DFT results

Ba2Sr2Y2Cu6O13 in Fmm2, at 300 K; r2SCAN meta-GGA; phonon frequency below which 50% of the heat is carried for a grain size of 100 nm 80 1/cm; phonon frequency below which 90% of the heat is carried for a grain size of 100 nm 397 1/cm